| Crystal | Space group | Case | Method | Result |
|---|---|---|---|---|
| SiC | F-43m | V on Si's site at the Si core of the 30° Shockley partial, Burgers vector 1/6⟨112⟩, line along ⟨110⟩, glide plane (111), core structure: glide set, with its core atoms paired along the line, one defect per 12.3 Å of line | DFT (r2SCAN) | distance from V to its nearest atom (in the bulk, charge +1) 1.92 Å; Löwdin charge of V (in the bulk, charge +1) 1.18 e |
| AlN | P63mc | V on Al's site at the threading screw (c-type) dislocation, Burgers vector [0001], line along [0001], lowest core structure found, one defect per 10.0 Å of line | DFT (r2SCAN) | distance from V to its nearest atom (in the bulk, charge 0) 1.97 Å; Löwdin charge of V (in the bulk, charge 0) 1.22 e; Hirshfeld moment of V (in the bulk, charge 0) 1.73 μB; relaxation volume (in the bulk, charge 0) 3.6 Å³ |